[TASK] Si dangling bond (backed by two Si and one O) near the interface of SiO2 on Si(001) under 1.5% biaxial tension, 0.8 Å into the Si from interface 2 (remark: one site in one model; the same calculation in HSE06 failed its lab check): transition level above valence band of Si (+1/0) = 0.21 eV